DFT results

an NMR calculation (GIPAW in r²SCAN-L) gives NaCu2SiS2F3 (P-4) (element: Si) a largest ²⁹Si chemical shielding anisotropy (CSA) span of 38 ppm.